First-principles data

MgHfIrPt [F-43m]
functional: DFT (r2SCAN)
intensity reflection coefficient at 450 nm: 34 %
intensity reflection coefficient at 550 nm: 38 %
intensity reflection coefficient at 633 nm: 61 %
intensity reflection coefficient at 650 nm: 63 %

YNbSi [P4/nmm]
functional: DFT (r2SCAN)
intensity reflection coefficient at 450 nm: 55 %
intensity reflection coefficient at 550 nm: 50 %
intensity reflection coefficient at 633 nm: 48 %
intensity reflection coefficient at 650 nm: 49 %

TaNiB [Pnma]
functional: DFT (r2SCAN)
intensity reflection coefficient at 450 nm: 47 %
intensity reflection coefficient at 550 nm: 54 %
intensity reflection coefficient at 633 nm: 56 %
intensity reflection coefficient at 650 nm: 57 %

La2C2Cl [C2/c]
functional: DFT (r2SCAN)
intensity reflection coefficient at 450 nm: 35 %
intensity reflection coefficient at 550 nm: 48 %
intensity reflection coefficient at 633 nm: 49 %
intensity reflection coefficient at 650 nm: 51 %

GdFe4B [P6/mmm]
functional: DFT (r2SCAN)
intensity reflection coefficient at 450 nm: 52 %
intensity reflection coefficient at 550 nm: 55 %
intensity reflection coefficient at 633 nm: 57 %
intensity reflection coefficient at 650 nm: 57 %

NbCo4Cu [F-43m]
functional: DFT (r2SCAN)
intensity reflection coefficient at 450 nm: 56 %
intensity reflection coefficient at 550 nm: 56 %
intensity reflection coefficient at 633 nm: 60 %
intensity reflection coefficient at 650 nm: 60 %

Pd3Bi2 [Ibam]
functional: DFT (r2SCAN)
intensity reflection coefficient at 450 nm: 58 %
intensity reflection coefficient at 550 nm: 59 %
intensity reflection coefficient at 633 nm: 62 %
intensity reflection coefficient at 650 nm: 63 %

Sc3Te4 [Pbam]
functional: r²SCAN+rVV10
intensity reflection coefficient at 450 nm: 34 %
intensity reflection coefficient at 550 nm: 36 %
intensity reflection coefficient at 633 nm: 34 %
intensity reflection coefficient at 650 nm: 34 %

ScGe [Immm]
functional: DFT (r2SCAN)
intensity reflection coefficient at 450 nm: 46 %
intensity reflection coefficient at 550 nm: 49 %
intensity reflection coefficient at 633 nm: 51 %
intensity reflection coefficient at 650 nm: 50 %

Sr3Pd2Ag3 [Cmcm]
functional: DFT (r2SCAN)
intensity reflection coefficient at 450 nm: 46 %
intensity reflection coefficient at 550 nm: 52 %
intensity reflection coefficient at 633 nm: 55 %
intensity reflection coefficient at 650 nm: 55 %

ScTi4Co5 [P4/mmm]
functional: DFT (r2SCAN)
intensity reflection coefficient at 450 nm: 54 %
intensity reflection coefficient at 550 nm: 50 %
intensity reflection coefficient at 633 nm: 49 %
intensity reflection coefficient at 650 nm: 48 %

NiPd2Bi4 [C2/m]
functional: DFT (r2SCAN)
intensity reflection coefficient at 450 nm: 64 %
intensity reflection coefficient at 550 nm: 69 %
intensity reflection coefficient at 633 nm: 70 %
intensity reflection coefficient at 650 nm: 70 %

VZn6 [Fm-3m]
functional: DFT (r2SCAN)
intensity reflection coefficient at 450 nm: 45 %
intensity reflection coefficient at 550 nm: 41 %
intensity reflection coefficient at 633 nm: 45 %
intensity reflection coefficient at 650 nm: 46 %

CoCu [R-3m]
functional: DFT (r2SCAN)
intensity reflection coefficient at 450 nm: 61 %
intensity reflection coefficient at 550 nm: 70 %
intensity reflection coefficient at 633 nm: 71 %
intensity reflection coefficient at 650 nm: 72 %

MgGa4Al [P6/mmm]
functional: DFT (r2SCAN)
intensity reflection coefficient at 450 nm: 85 %
intensity reflection coefficient at 550 nm: 91 %
intensity reflection coefficient at 633 nm: 91 %
intensity reflection coefficient at 650 nm: 91 %

Yb2Co12P7 [P-6]
functional: DFT (r2SCAN)
intensity reflection coefficient at 450 nm: 49 %
intensity reflection coefficient at 550 nm: 52 %
intensity reflection coefficient at 633 nm: 52 %
intensity reflection coefficient at 650 nm: 53 %